Computed values

According to r2SCAN+rVV10, ordered Sr0.5Ca0.5Sb2 in Pm, #6 has an abs. cross section per particle volume (small sphere in water, 400–700 nm) of 12 μm²/μm³ and an abs. cross section per particle volume (small sphere in water, 700–1350 nm) of 3.3 μm²/μm³.

At the r²SCAN level, HfTi2Ni3PdAs4 in Pm shows a zz component of the Hf electric-field-gradient tensor in its principal axis system of -11.4 ×10²¹ V/m², an electric field gradient asymmetry η at the hafnium nucleus of 0.97, a modulus of the hafnium nuclear quadrupole coupling e²Qq/h of 925 MHz and a maximum hafnium nuclear quadrupole resonance (NQR) frequency of 178 MHz.

At the r²SCAN level, NiPt3Zn in C2/m, #12 shows a modulus of the zinc nuclear quadrupole coupling e²Qq/h of 5.17 MHz and a maximum zinc nuclear quadrupole resonance (NQR) frequency of 1.55 MHz.

At the r²SCAN level, CoGeU in P63/mmc, #194 shows a worst-axis ρ_0λ of 58.4 ×10⁻¹⁶ Ω m² and a degree of transport spin polarisation of 78 %.

At the r2SCAN+rVV10 level, La6Sb2PSe3 in C2/m shows a Fermi-level DOS including spin-orbit effects of 0.39 per eV per atom.

At the r²SCAN level, Au12Si7Y2 in P-3, #147 shows an Y 4d partial density of states at the Fermi level per eV per Y atom of 0.42, an Au 5d partial density of states at the Fermi level per eV per Au atom of 0.091 and a Si 3p partial density of states at the Fermi level per eV per Si atom of 0.37.

At the r²SCAN level, Au2LiZn2 in C2/m, #12 shows a reflectance at 450 nm of 69 %, a reflectance at 550 nm of 68 %, a reflectance at 633 nm of 75 % and a reflectance at 650 nm of 76 %.

According to r2SCAN+rVV10, elpasolite Cl6Cs2GdNa has a magnetization M of 0.70 μB per atom.

According to r2SCAN+rVV10, S3SnTl4 in P4/ncc, #130 has an electron band mass of 0.22 mₑ.

According to r2SCAN+rVV10 shifted to the HSE06 gap, Cs2Cu2Se4Zr in C222, #21 has a long-wavelength index of refraction of 2.34, a high-frequency dielectric constant ε_∞ of 5.49, a real refractive index (589 nm) of 2.50, a long-wavelength birefringence of 0.141, a birefringence value (Δn) at λ = 589 nm of 0.184 and a reciprocal dispersive power of 10.

According to HSE06, B4CeClH2O8 in Cc, #9 has a theoretical band-gap energy of 4.78 eV.

According to HSE06, C19H16O2 in P-1, #2 has a theoretical minimum direct band gap of 3.98 eV and a theoretical energy gap including spin-orbit interaction of 3.93 eV.

At the r²SCAN level, Cu2S10Ti5 in P-1, #2 shows an elastic stiffness constant C44 of 45.2 GPa, an elastic stiffness constant C55 of 52.5 GPa, an elastic stiffness constant C66 of 33.6 GPa, an elastic stiffness constant C14 of 4.8 GPa, an elastic stiffness constant C15 of 2.7 GPa and an elastic stiffness constant C16 of -5.1 GPa.

At the r²SCAN level, TiNb5 in C2/m shows an abs. cross section per particle volume (small sphere in water, 400–700 nm) of 14 μm²/μm³ and an abs. cross section per particle volume (small sphere in water, 700–1350 nm) of 3.5 μm²/μm³.

According to r²SCAN, Co4Ni in I4/m, #87 has a spectral position of the reflectivity minimum of 480 nm and a dip reflectivity R_dip of 57 %.

At the r²SCAN level, wurtsalt ZnZrN2 in P3m1 shows an E(VB) − E(VB−1) of 0.00 eV.

At the r²SCAN level, InPdY in P-62m, #189 shows an yttrium 4d occupation number per atom of 2.0, a band center ε_4d − E_F of occupied Y states of -2.22 eV, a palladium 4d occupation number per atom of 9.3, a band center ε_4d − E_F of occupied Pd states of -3.31 eV, an indium 5s occupation number per atom of 1.1 and a band center ε_5s − E_F of occupied In states of -5.81 eV.

According to r²SCAN, Ba2Pt3CuZn4 in P-4m2 has an unscreened Drude plasma frequency ħω_p of 3.92 eV, a lowest principal unscreened plasma frequency of 2.96 eV, a ħω of the lowest plasmon of 10.05 eV, a quasi-static Q_LSPR (−ε_1/ε_2) at 633 nm of 0.47, a percentage of solar radiation absorbed by an opaque slab of 39 % and a visible transmittance T_vis at a film thickness of 10 nm of 33 %.

At the r²SCAN level, AsLaRu2Si in I4mm, #107 shows an imaginary part of the interband dielectric function at 0.5 eV of 20, an imaginary part of the interband dielectric function at 0.75 eV of 25, an imaginary part of the interband dielectric function at 1 eV of 18, an imaginary part of the interband dielectric function at 1.25 eV of 12, an imaginary part of the interband dielectric function at 1.5 eV of 13 and an imaginary part of the interband dielectric function at 2 eV of 14.

According to r²SCAN, Y6SbP4 in Cmcm has a magnetization M of 0.00 μB per atom.

At the r2SCAN+rVV10 level, SnTe2 in P21/m shows an average QTAIM atomic volume of Sn of 24.0 Å^3 and an average QTAIM atomic volume of Te of 36.4 Å^3.

According to r²SCAN, Al6Zn in Cmcm, #63 has a worst-axis ρ_0λ of 10.5 ×10⁻¹⁶ Ω m².

At the r2SCAN+U level, NiGeF6 in R-3 shows a modulus of the germanium nuclear quadrupole coupling e²Qq/h of 1.99 MHz, a maximum germanium nuclear quadrupole resonance (NQR) frequency of 0.331 MHz, a zz component of the F electric-field-gradient tensor in its principal axis system of 16.3 ×10²¹ V/m² and an electric field gradient asymmetry η at the fluorine nucleus of 0.22.

According to r²SCAN, CrFe7 in I4/mmm has a reflectance at 450 nm of 56 %, a reflectance at 550 nm of 61 %, a reflectance at 633 nm of 62 % and a reflectance at 650 nm of 62 %.